Simulation summary

We ran r²SCAN+rVV10 on the reaction Al-O + HCl → Al-Cl + H-O of one molecule with one Al-O bond in amorphous HfAl2O5 (at one 1.68 Å bond picked as typical, with the attacked Al bonded to 4 O, and the leaving O to 2 Al at an angle of 139° to the bond) (remark: this method missed its lab check on reaction energies; a learned potential made the glass; other bonds change too; the search is unsure in glasses with a metal; the molecule falls apart with no barrier; the attacked bond doesn't fully break) and found that its overall reaction energy from the free gas molecule and guest-free glass to the product (negative if downhill) is 1.48 eV.
We ran PBEsol on HSE06 geometries on Al on Si's site next to F on O's site in ZrSiO4 [I41/amd] (charge -1, spin 1/2, about Cs symmetry, nucleus: Zr with 7 O at 2.16 to 2.34 Å and 1 F at 2.25 Å, with the most spin) (remark: hardly checked against measurements for such a metal; much of the isotropic part may be the PAW potential's error; the isotropic part is numerically unsure by about 3 MHz; the orbital term is left out, and may be large; the isotropic part lacks core polarization) and found that its ⁹¹Zr Fermi contact term A_iso is 95.6 MHz.
When an O atom (bonded to 4 Zn; 3.57 Å from the defect) at an O vacancy (charge +2; the missing O was bonded to 1 Ga and 3 Zn; nearest metals Zn at 2.3 Å, Zn at 2.4 Å, Zn at 2.5 Å, Ga at 3.1 Å and Zn at 3.4 Å) in amorphous Ga-Zn oxide (Ga:Zn = 1:5) is calculated with r²SCAN (remark: such values missed their lab check; a learned potential made the glass; includes a lasting rearrangement of the glass), the ¹⁷O NMR quadrupolar coupling parameter C_Q is 1.66 MHz and the asymmetry η_Q of the quadrupole coupling tensor is 0.77.
We ran r²SCAN+rVV10 on Sn_Te in CdMg3Te4 [P-43m] (an ordered alloy) (remark: the spin is unsure) and found that its unpaired electron count at charge +4 is 0.0, its unpaired electron count at charge +2 is 0.0, its unpaired electron count at charge 0 is 2, its unpaired electron count at charge -1 is 1, its unpaired electron count at charge -2 is 0.0 and its Sn local moment for q = 0 (PAW sphere) is 0.57 Bohr magnetons.
We ran transition-state theory on PBEsol on a single Co atom adsorbed at a close-packed step of Rh(100) (remark: the same calculation in r2SCAN+rVV10 missed its lab check on barriers) and found that its single-path rate of adatom descent at the step via the hopping mechanism at 25 °C is 2.3e-09 s⁻¹, its single-path rate of adatom descent at the step via the hopping mechanism at 100 °C is 4.2e-05 s⁻¹, its single-path rate of adatom descent at the step via the hopping mechanism at 250 °C is 3.0 s⁻¹ and its single-path rate of adatom descent at the step via the hopping mechanism at 400 °C is 1500 s⁻¹.
When Sn on Ge's site next to interstitial F in zinc-blende SiGe [F-43m] (an ordered alloy, charge +1, C1 but nearly Cs symmetry, local vibrational mode: the 3rd highest of 5 found about its light atoms, mostly of atoms other than the defect's F) is calculated with RPBE at r²SCAN's lattice (remark: the defect has a further local mode, which wasn't calculated), the harmonic mode frequency ω (64-site supercell, Brillouin zone sampled at one point) is 424 cm^-1.
When a random O atom in In-Zn-O in the amorphous phase (In:Zn at. ratio 1:2) (defect-free) is calculated with LAK with a full core hole on r²SCAN geometries (remark: such values missed their lab check; a learned potential made the glass), the O K-edge onset (σ = 0.25 Mb, 1 eV broadening, calibrated to expt. ZnO peak, avg. of 56 sites) is 531.70 eV, the lowest O K-edge XAS onset energy among 56 sites (at a cross section of 0.25 Mb, broadened by 1 eV, aligned to the experimental ZnO peak) is 530.97 eV, the O K-edge onset (σ = 0.25 Mb, 1 eV broadening, calibrated to expt. ZnO peak, max. of 56 sites) is 532.45 eV, the 1σ spread in the O K-edge onset energy across 56 sites is 0.30 eV, the O K-edge absorption onset averaged over the 4 sites bonded to 2 In and 1 Zn (0.25 Mb threshold, 1 eV broadening, calibrated to the measured ZnO peak) is 531.31 eV and the O K-edge absorption onset averaged over the 17 sites bonded to 2 In and 2 Zn (0.25 Mb threshold, 1 eV broadening, calibrated to the measured ZnO peak) is 531.63 eV.
We ran DD-r²SCAN on Sb_Sn–V_Sn in tetragonal rutile SnO2 (in its lowest form at each charge) (remark: the supercell may bias an open shell's anisotropy; not checked against measurements) and found that its dE_f/dε_∥ ((001) biaxial strain, tension positive, charge state -2, E_F = E_VBM) is -129 meV/%, its lowest slope of formation energy vs. tensile strain among defect orientations, uniaxial stress along [100], charge -2, Fermi level at the valence band maximum is -35 meV/% and its max. dE_f/dε over orientations (uniaxial stress ∥ [100], tensile ε > 0, q = -2, E_F = E_VBM) is -16 meV/%.
When N_O–Zr_Hf in baddeleyite-type HfO2 (charge 0, spin 1/2, on the O site with 3 Hf at a mean 2.08 Å, about C1 symmetry, nucleus: N with 2 Hf at 2.10 to 2.11 Å and 1 Zr at 2.19 Å, part of the defect and with the most spin) is calculated with DD-PBE0 on HSE06 geometries (remark: this charge is never the stable one), the a_iso(¹⁴N) is 15.4 MHz, the dipolar hyperfine coupling T of ¹⁴N (A∥ = A_iso + 2T) is 36.0 MHz, the ¹⁴N quadrupole coupling constant e²qQ/h is 6.61 MHz and the Voronoi atomic spin population ρ is 0.841 electrons.
We ran ωB97X-D3(BJ) on the gas-phase ligand-exchange reaction MoF5 + BCl3 → MoClF4 + BCl2F and found that its bond length r(Mo–F) (reactant 1, reacting bond) is 1.81 Å, its Mo–F Mayer bond order in the first reactant (reacting bond) is 0.96, its Mo partial charge in the first reactant (Hirshfeld scheme) is 1.08 e, its length of the reacting B–Cl bond in the second reactant is 1.74 Å, its Mayer bond order of the reacting B-Cl bond in the second reactant is 1.33 and its net atomic charge of B in the second reactant from Hirshfeld analysis is 0.16 e.
We ran r²SCAN-D4//ωB97X-D3(BJ) on the gas-phase dissociative ionization e⁻ + BH(NMe2) → BH + NMe2⁺ (rearranged) + 2 e⁻ (remark: not checked against measurements) and found that its thermochemical reaction threshold ΔE(0 K) is 10.94 eV.
We ran r²SCAN on ScN [Fm-3m] (in shear on (110) along [1-10], other stresses relaxed) (remark: not checked against measurements; in r2SCAN an instability sets in before the peak) and found that its shear strain (engineering) at peak stress is 28 %.
When ZrSi2 [Cmcm] (C49 structure, axes c < a < b, in tension along [100], other stresses relaxed) is calculated with r²SCAN (remark: past the first instability in r2SCAN), the transverse strain ε_[010] under an applied tensile strain of 10% is -2.6 %, the transverse strain ε_[010] under an applied tensile strain of 12.5% is -3.2 %, the transverse strain ε_[010] under an applied tensile strain of 15% is -3.8 %, the transverse strain ε_[010] under an applied tensile strain of 17.5% is -4.4 %, the transverse strain ε_[010] under an applied tensile strain of 20% is -5.3 % and the transverse strain ε_[010] under an applied tensile strain of 22.5% is -6.5 %.
When gaseous AlCl3(NMe3) (name: trichloro(trimethylamine)aluminium) is calculated with G0W0@ωB97X-D3(BJ)//ωB97X-D3(BJ) (remark: not checked against measurements), the ionization energy of occupied level 2, counted from the highest, degenerate levels grouped is 11.4 eV, the ionization energy of occupied level 3, counted from the highest, degenerate levels grouped is 11.6 eV, the ionization energy of occupied level 4, counted from the highest, degenerate levels grouped is 11.7 eV, the ionization energy of occupied level 5, counted from the highest, degenerate levels grouped is 12.5 eV, the ionization energy of occupied level 6, counted from the highest, degenerate levels grouped is 12.9 eV and the ionization energy of occupied level 7, counted from the highest, degenerate levels grouped is 14.4 eV.
We ran HSE06 on r²SCAN geometries on an O atom (bonded to 1 In and 2 Ga; 3.92 Å from the defect) at an O vacancy holding one H (charge -1; as H on metal; the missing O was bonded to 3 In; nearest metals In at 1.8 Å, In at 2.3 Å, In at 2.5 Å, Zn at 2.9 Å and Ga at 3.0 Å) in amorphous In-Ga-Zn oxide (In:Ga:Zn = 2:3:1) (remark: such values missed their lab check; a learned potential made the glass; metals trap two of the electrons, and in HSE06 such forms are almost never as stable as charge +1; the sign means little, as η is near 1) and found that its ¹⁷O NMR quadrupolar coupling parameter C_Q is 5.00 MHz.
When vanadium on a lattice site in cubic diamond (C) (charge -1, spin 1, about Td symmetry, nucleus: C with 4 C at 1.52 to 1.55 Å, 3.92 Å from the atom with the most spin, mean of 12 alike) is calculated with DD-PBE0 on HSE06 geometries, the isotropic HFCC for ¹³C is 0.15 MHz, the dipolar ¹³C hyperfine coupling constant T (A∥ = a_iso + 2T) is 0.33 MHz and the Voronoi atomic spin population ρ is 0.001 electrons.
When a Zn atom (bonded to 4 O; 3.69 Å from the defect) at an O vacancy (charge +2; the missing O was bonded to 2 Ga and 1 Zn; nearest metals Ga at 2.0 Å, Ga at 2.1 Å, Zn at 2.5 Å, Ga at 3.6 Å and Zn at 3.7 Å) in Ga-Zn-O in the amorphous phase (Ga:Zn at. ratio 5:1) is calculated with r²SCAN (remark: such values missed their lab check; a learned potential made the glass), the ⁶⁷Zn NMR quadrupolar coupling parameter C_Q is 45.1 MHz and the asymmetry η_Q of the quadrupole coupling tensor is 0.30.
When a C atom (bonded to H, 2 C and Co; one of 5 alike) of intact adsorbed CoCp(CO)2 on uncovered (0001) face of cobalt (coverage 1.19 per nm²) is calculated with PBEsol ΔSCF on r²SCAN+rVV10 geometries (remark: not checked against measurements), the core-level C 1s binding-energy shift (relative to C bonded to H, 2 C and Co in gaseous CoCp(CO)2, after adding the adsorbate-free surface's work function) is -1.40 eV.
We ran LAK on r²SCAN geometries on an O atom (bonded to 2 In and 2 Ga at 1.93 to 2.32 Å) (the higher in coupling of 2 such) in amorphous In-Ga oxide (In:Ga = 1:2) (defect-free, quenched sample 4) (remark: such values missed their lab check; a learned potential made the glass) and found that its ¹⁷O NMR quadrupolar coupling parameter C_Q is 2.31 MHz.
When interstitial oxygen close to the interface of SiO2 with the (11-20) face of 4H-SiC (1.1 Å into the 4H-SiC from interface 2, bonded to 2 Si at charge 0, bonded to 2 Si at charge -2) is calculated with HISS (remark: one site in one model; its rebonding leaves an atom further out short of a bond; the defect moves or rebonds away from this site; not converged with the cell's size; its depth differs with its charge; the same calculation in HSE06 missed its lab check), the U_eff (q = -1) is 0.84 eV.
We ran r²SCAN+rVV10 on the band of the rock of CH3 bonded to N (the 2nd highest in wavenumber of 3 such; 3 modes per cell) at the reacting site after the step Ge-O-H* + Hf(NMe2)4 → Ge-O-Hf(NMe2)3* + HNMe2 (earlier: GeCl4 binds at O-H and loses Cl as HCl, then H2O replaces the grafted group's Cl with OH, releasing HCl (three times)) on alpha-cristobalite SiO2 (101) surface carrying 4.9 × 10¹⁴ single silanols/cm² (1.6 nm² cell) (remark: not checked against measurements; the product may have lower forms) and found that its IR intensity per cell with the field normal to the surface is 10 km/mol.
When SiHCl3* dissociation into SiCl3* and H* on the Si-terminated (112) surface of tetragonal WSi2 with 6.4 preadsorbed Br atoms per nm² (1.24 nm² cell) is calculated with rev-vdW-DF2 (remark: this method missed its lab check on clean surfaces' barriers; the layer has a lower arrangement that the search missed; the barrier may be too high, as the path starts above the reactants' lowest state; the surface itself rearranges; the layer rearranges into a higher form than its reference, and a lower one may exist), the TS energy vs. gas-phase reactant is 1.23 eV and the difference in gas-referenced transition-state energy between the covered and clean surfaces (covered − clean) is 1.17 eV.
When the 6-cation-layer rutile (P42/mnm) TiO2(110) slab in vacuum (2×1 cell, bare, doped with 2 Y for Ti and 1 O vacancy per 38 Å² cell, dopants in the second cation layer) is calculated with r²SCAN on r²SCAN+rVV10 geometries (remark: not checked against measurements), the solution energy (taking up bixbyite Y2O3 and giving off rutile TiO2) is 0.562 eV per Y and the dopant-induced shift in the vacuum-level step ΔE_vac (dopant side minus far side) is 0.25 eV.
When the etch reaction 1/2 Al2O3(s) + 3 HCl(g) + PEt3(g) → AlCl3(PEt3)(g) + 1.5 H2O(g) of bulk solid Al2O3 [R-3c] is calculated with HSE06-D3(BJ)//r²SCAN+rVV10 (remark: only r2SCAN+rVV10 has a lab check's verdict), the overall reaction energy per atom removed is -0.29 eV.